Computed values

PdCl2 (palladium chloride) (P4/mmm, #123); DFT (PBE); magnetic moment: 0.0 μB/atom
NiHfBC (Pm, #6); DFT (r2SCAN); volume: 11 Å³/atom
CaNH (Pnma); GW (G₀W₀@r2SCAN); computed band gap: 4.1 eV
LiNiPO4·3H2O (P3, #143), compare: mixture; PBEsol against the same mixture; energy in PBEsol above the mixture of its competing phases: 30 meV per atom
VTlF4 (P21/m, #11); r2SCAN+U; volume: 16 Å³/atom
CoTl3F6 (R-3m, #166); r2SCAN+U; magnetic moment: 0.0 μB/atom
BC6 (R-3, #148); DFT (r2SCAN); bulk modulus: 377 GPa
CrCoLi2O4 (R-3m, #166); r2SCAN+U; lead of parallel spins with both orders on one structure: -90.1 meV per magnetic atom; change of the lead of parallel spins for each 1% more volume: 4.56 meV per magnetic atom; excess volume of parallel spins over the opposed order: 0.73 %; size of the moments with parallel spins over that in the opposed order: 1.02
AuBiF6 (C2/c, #15); DFT (r2SCAN); volume: 15 Å³/atom
CdSr2P2 (Cmc21, #36); DFT (r2SCAN); electronic permittivity by r2SCAN: 8.02
IrMnCaO6 (P21, #4); r2SCAN+rVV10; magnetic moment: 0.0 μB/atom
H3IO2 (P1, #1); r2SCAN+D4; density: 3.14 g/cm³; energy above competing phases: 81 meV/atom
CdHgAsBr (Pmma, #51); hybrid DFT (HSE06); computed band gap: 2.0 eV
Li4Si3O8 (I-4, #82); DFT (r2SCAN); magnetic moment: 0.0 μB/atom
NiTl2F4 (I4/mmm, #139); r2SCAN+rVV10; magnetic moment: 0.0 μB/atom
FeF3 (iron(III) fluoride) (Immm, #71); PBE+U; computed band gap: 3.1 eV